Calculated properties

RPBE gives the Σ99 (771)[1-10] symmetric tilt grain boundary in fcc Cu (elongated perpendicular to the interface at 0 K, in-plane lattice constrained, 66-site bicrystal, least width 2.5 Å, interfaces separated by 12 Å, 450 eV cutoff) (remark: not checked against measurements; a lower structure of the boundary exists; a rearranged structure's, as it gave way in part first, so it may depend much on the loading steps; usually a few % past an instability) an ideal strength in tension, taken as the highest normal stress of 16.0 GPa.
RPBE gives BN (boron nitride) (P63mc, #186) (wurtzite-type, stretched along [0001] with transverse and shear stresses relaxed to zero) (remark: the same calculation in r2SCAN missed its lab check) an ideal tensile strength (first maximum of the true stress) of 50.8 GPa.
RPBE predicts that an ordered alloy formed by replacing 1 out of every 16 W atoms with Nb in W (wolfram) (Im-3m, #229) (neutral W15Nb supercell, space group Pm-3m, uniaxial tension along [100], transverse stresses relaxed) (remark: not checked against measurements; earlier instabilities weren't tested) has an ideal tensile strength (first maximum of the true stress) of 27.8 GPa and an ε_eng at peak tensile stress of 15 %.
r²SCAN predicts that Mo3Al (Pm-3n, #223) (Cr3Si structure, under uniaxial tensile stress along [100]) (remark: this method missed its lab check; in r2SCAN an instability sets in before the peak) has an ideal tensile strength (first maximum of the true stress) of 41.0 GPa and a ratio of theoretical strength to Young's modulus (σth/E) of 0.104.
PBEsol predicts that KTaO3 (potassium tantalum oxide) (Pm-3m, #221) (cubic perovskite, uniaxial tension along [111], lateral stresses relaxed) (remark: the same calculation in r2SCAN missed its lab check; in r2SCAN an instability sets in before the peak) has an ideal tensile strength (first maximum of the true stress) of 72.6 GPa.
RPBE predicts that an ordered alloy formed by replacing 1 out of every 8 N atoms with S in TiN (titanium mononitride) (Fm-3m, #225) (neutral Ti8N7S cell of symmetry Fm-3m, in tension along [100], other stresses relaxed) (remark: not checked against measurements; earlier instabilities weren't tested; the pure host has one before its peak) has an ideal tensile strength (first maximum of the true stress) of 24.4 GPa, an ε_eng at peak tensile stress of 15 % and a relative change in ideal tensile strength (ITS) compared with the undoped material of -7.8 %.
PBEsol predicts that BeO (beryllia) (P63mc, #186) (wurtzite-type, stretched along [2-1-10] with transverse and shear stresses relaxed to zero) (remark: the same calculation in r2SCAN missed its lab check; in r2SCAN an instability sets in before the peak) has an ideal tensile strength (first maximum of the true stress) of 44.1 GPa.
HSE06 on r2SCAN geometries predicts that BaSnO3 (barium tin oxide) (Pm-3m, #221) (cubic perovskite, uniaxial tension along [111], lateral stresses relaxed) (remark: the same calculation in r2SCAN missed its lab check; in r2SCAN an instability sets in before the peak) has a tensile σ_ideal (estimated at r2SCAN ε_peak) of 43.0 GPa.
PBEsol gives TiB2 (titanium diboride) (P6/mmm, #191) (AlB2 structure, under uniaxial tensile stress along [2-1-10]) (remark: the same calculation in r2SCAN missed its lab check; in r2SCAN an instability sets in before the peak) an ideal tensile strength (first maximum of the true stress) of 78.0 GPa.
r²SCAN predicts that the Σ5 (210)[001] symmetric tilt grain boundary in L12 Al3Sc (elongated perpendicular to the interface at 0 K, in-plane lattice constrained, 56-site bicrystal, least width 4.1 Å, interfaces separated by 13 Å, 450 eV cutoff) (remark: not checked against measurements; usually a few % past an instability) has an ideal strength in tension, taken as the highest normal stress of 12.9 GPa.
r²SCAN predicts that TiAl3 (titanium trialuminide) (I4/mmm, #139) (D0₂₂, ideal tension in [100], relaxed transverse and shear stresses) (remark: this method missed its lab check) has an ideal tensile strength (first maximum of the true stress) of 17.8 GPa and a ratio of theoretical strength to Young's modulus (σth/E) of 0.107.
RPBE gives Co (cobalt metal) (P63/mmc, #194) (constant hydrostatic P = −2 GPa, tension ∥ [0001], other σij relaxed, σ and ε referenced to the state under P alone) (remark: not checked against measurements; in PBEsol an instability sets in before the peak) an ideal tensile strength (first maximum of the true stress) of 30.4 GPa and an ε_eng at peak tensile stress of 25 %.
RPBE predicts that an ordered alloy formed by replacing 1 out of every 16 Ge atoms with Ga in Ge (germanium) (Fd-3m, #227) (neutral Ge15Ga supercell, space group R3m, uniaxial tension along [111], all other stress components relaxed) (remark: not checked against measurements; earlier instabilities weren't tested) has an ideal tensile strength (first maximum of the true stress) of 11.2 GPa, an ε_eng at peak tensile stress of 17.5 % and a relative change in ideal tensile strength (ITS) compared with the undoped material of 2.4 %.
r²SCAN gives ZnO (zinc(II) oxide) (P63mc, #186) (hexagonal wurtzite, hydrostatic pressure held at 4 GPa, stretched along [0001], other stresses kept at their hydrostatic values, stress and strain zeroed after pressurization) (remark: not checked against measurements) an ideal tensile strength (first maximum of the true stress) of 34.8 GPa and an ε_eng at peak tensile stress of 20 %.
HSE06 on r2SCAN geometries predicts that an ordered alloy formed by replacing 1 out of every 8 N atoms with Te in AlN (aluminium nitride) (P63mc, #186) (wurtzite phase, neutral Al8N7Te cell with P3m1 symmetry, under uniaxial tensile stress in the [0001] direction) (remark: not checked against measurements; the structure may change to another form before the highest stress; earlier instabilities weren't tested) has a tensile σ_ideal (estimated at r2SCAN ε_peak) of 24.7 GPa.
PBEsol predicts that an ordered alloy formed by replacing 1 out of every 8 P atoms with Bi in InP (indium(III) phosphide) (F-43m, #216) (neutral In8P7Bi supercell, space group F-43m, uniaxial tension along [111], all other stress components relaxed) (remark: not checked against measurements; earlier instabilities weren't tested) has an ideal tensile strength (first maximum of the true stress) of 10.5 GPa, an ε_eng at peak tensile stress of 16 % and a relative change in ideal tensile strength (ITS) compared with the undoped material of -16.4 %.
PBEsol gives Ni2Si (dinickel silicide) (Pnma, #62) (Co2Si structure with b < a < c, under uniaxial tensile stress in the [100] direction) (remark: the same calculation in r2SCAN missed its lab check) an ideal tensile strength (first maximum of the true stress) of 5.95 GPa.
PBEsol gives AlAs (aluminium arsenide) (F-43m, #216) ([211] tensile deformation with full transverse and shear relaxation) (remark: the same calculation in r2SCAN missed its lab check) an ideal tensile strength (first maximum of the true stress) of 14.9 GPa.
r²SCAN predicts that CuPd (Pm-3m) (in tension along [100], other stresses relaxed) (remark: this method missed its lab check; in r2SCAN an instability sets in before the peak) has an ideal tensile strength (first maximum of the true stress) of 1.71 GPa and a ratio of theoretical strength to Young's modulus (σth/E) of 0.030.
PBEsol predicts that IrO2 (iridium dioxide) (P42/mnm, #136) (rutile type, tensile loading in the [001] direction, transverse and shear stresses relaxed) (remark: the same calculation in r2SCAN missed its lab check; in r2SCAN an instability sets in before the peak) has an ideal tensile strength (first maximum of the true stress) of 59.2 GPa.
r²SCAN gives an ordered alloy formed by replacing 1 out of every 16 Mo atoms with Be in Mo (molybdenum) (Im-3m, #229) (neutral Mo15Be supercell, space group Pm-3m, uniaxial tension along [100], transverse stresses relaxed) (remark: not checked against measurements; earlier instabilities weren't tested) an ideal tensile strength (first maximum of the true stress) of 26.6 GPa, an ε_eng at peak tensile stress of 12.5 % and a relative change in ideal tensile strength (ITS) compared with the undoped material of -15.8 %.
HSE06 on r2SCAN geometries predicts that BaZrO3 (BZO) (Pm-3m, #221) (cubic perovskite, uniaxial tension along [100], lateral stresses relaxed) (remark: the same calculation in r2SCAN missed its lab check; in r2SCAN an instability sets in before the peak) has a tensile σ_ideal (estimated at r2SCAN ε_peak) of 21.2 GPa.